{"formula": "monoclinic Cd2MgSe3", "sg": "Cc", "xc": "HSE06 hybrid DFT", "calculated minimum direct energy gap [eV]": 2.193}
{"formula": "elpasolite AlLiK2H6", "case": "at 3 gigapascals", "xc": "HSE06 hybrid DFT", "calculated minimum direct energy gap [eV]": 4.376}
{"formula": "trigonal Ge3S2Te", "sg": "P-3m1", "xc": "MN12-SX", "calculated minimum direct energy gap [eV]": 1.259}
{"formula": "orthorhombic ZrHfO4", "sg": "Pmn21", "case": "-1.5% uniaxial deformation along [100]", "xc": "DD-r2SCANH", "calculated minimum direct energy gap [eV]": 4.980}